Simulation summary

formula; system; theory; remark; G_rel of intermediate 6 (adduct, 25 °C, zero at isolated reactants) [kJ/mol]; Gibbs energy of the seventh transition state relative to the separated reactants (Si-N breaks, 25 °C) [kJ/mol]; product-complex free energy at 25 °C, referenced to the free reactants [kJ/mol]
the aqueous cleavage of the Si-N bond of Si(NH2)2F-NHSiH3 (a cluster model of silicon nitride) by water (helped by NH4⁺); 3 further explicit waters, etchant at 1 mol/L, associative path; ωB97M-V/SMD//B3LYP-D4; this method missed its lab check; -45.3; -26.8; -64.3
the aqueous cleavage of the Si-N bond of Si(NH2)2F-NHSiH3 (a cluster model of silicon nitride) by water (helped by HF); 3 further explicit waters, etchant at 1 mol/L, associative path; LC-ωPBE-D3(BJ)/SMD//B3LYP-D4; this method missed its lab check; -63.6; -42.9; -78.6
silicon nitride wet-etch step in which water, aided by HF, cleaves the Si-N bond of the model cluster Si(NH₂)₃-N(SiH₃)₂ in aqueous solution; microsolvated by 3 extra waters, 1 mol/L etchant, associative route; r2SCAN-D4/SMD//B3LYP-D4; this method missed its lab check; -15.8; -11.8; -92.3